* Al(CH2CHCH2)Cl* → Al(CH2CHCH2)* + Cl* on Al/Co-terminated CoAl(110): RPBE//rev-vdW-DF2 (remark: this method puts whole depositions too far uphill) reaction energy for separately adsorbed reactants and products 0.36 eV
* the reaction H2O* → OH* + H* on Mo/Si-terminated tetragonal MoSi2(110): RPBE//rev-vdW-DF2 (remark: not checked against measurements) reaction energy for separately adsorbed reactants and products -0.19 eV
* bare Mo(110), reaction MoCl5 → MoCl4* + Cl* at a full inhibitor layer of hexafluoroacetylacetone (enol) (bound by Hhfac → C5HO2F6* + ½ H2; 2.6 per nm²), less one molecule per cell,, 1.54 nm² cell: optB88-vdW//r²SCAN+rVV10 (remark: not checked against measurements; other bonds change too) energy change of reaction from isolated reactants to adsorbed products -4.86 eV
* the reaction TaBr5* + AlI2* → TaBr4* + AlBrI2* on Al-terminated Al3Ta(110): optB88-vdW//rev-vdW-DF2 (remark: this method puts whole depositions too far uphill) reaction energy for separately adsorbed reactants and products -1.49 eV
* hydroxylated ZrO2(-111) in the monoclinic phase, with 4.5 bridging OH/nm², reaction O-H* + Ru(dmbd)(CO)3 → O-Ru(CO)3(dmbd·H)* (Ru(dmbd)(CO)3 = tricarbonyl(2,3-dimethylbutadiene)ruthenium), 1.33 nm² cell: ωB97M-V//r²SCAN+rVV10 (remark: not checked against measurements) ΔE_rxn (separated reactants → adsorbed products, surface annealed) -0.36 eV
* the reaction SiH3I* → SiH3* + I* on Si-terminated C54-TiSi2(111) precovered with 15.4 Si per nm², 1.36 nm² cell: RPBE//rev-vdW-DF2 (remark: not checked against measurements; the surface itself rearranges; the layer rearranges into a lower form than its reference; the layer is metastable) reaction energy for separately adsorbed reactants and products -1.40 eV
* ligand-dissociation step Ru(cyclo[CCHCHCHCH])(C2H5)(CO)2* ⟶ Ru(C2H5)(CO)2* + cyclo[CCHCHCHCH]* at the Ru(10-15) surface: RPBE//rev-vdW-DF2 (remark: this method puts whole depositions too far uphill) reaction energy for separately adsorbed reactants and products -0.95 eV
* a-Si3N4 with an areal density of 4.3 per nm² for NH2 and 4.3 per nm² for NH, reaction N-H* + SiMe2(C2H4CF3)(NMe2) → N-SiMe2(C2H4CF3)* + HNMe2 (SiMe2(C2H4CF3)(NMe2) = (dimethylamino)dimethyl(3,3,3-trifluoropropyl)silane), 1.16 nm² cell: HSE06-D3(BJ)//r²SCAN+rVV10 (remark: not checked against measurements; its edge-sharing tetrahedra may be unusually reactive; one patch of a glass that a learned potential made; the slab has a lower form) energy change of reaction from isolated reactants to adsorbed products -1.16 eV, ΔE_rxn (separated reactants → separated products) -0.67 eV, E_des of the gaseous product 0.49 eV
* decomposition of adsorbed CH2NH to adsorbed CH2 and adsorbed NH on N/Ti-terminated TiN(100): r²SCAN+rVV10//rev-vdW-DF2 (remark: not checked against measurements) reaction energy for separately adsorbed reactants and products 0.94 eV
* hydroxylated monoclinic HfO2(-111) with 2.3 terminal and 2.3 bridging OH/nm², reaction O-H* + TaCl5 → O-TaCl4* + HCl (first ligand exchange), 1.31 nm² cell: rev-vdW-DF2//r²SCAN+rVV10 (remark: not checked against measurements) reaction energy for the lowest-energy site found, between separated reactants and separated products -1.72 eV
* the reaction CH3NCH2* → CH2NCH2* + H* on Si-terminated PtSi(011) (axes b < a < c): rev-vdW-DF2 (remark: not checked against measurements) reaction energy for separately adsorbed reactants and products 0.37 eV
* otherwise clean 2×1-reconstructed Ge(001) under an in-plane strain of −1.5%, reaction SiH2* → SiH* + H* (decomposition of an adsorbed fragment; the group's H moves to a surface Ge atom that is two bonds from its site) bridging the two atoms of one dimer (Ge and Ge), 2.48 nm² cell: RPBE//r²SCAN+rVV10 (remark: not checked against measurements) E_rxn 0.35 eV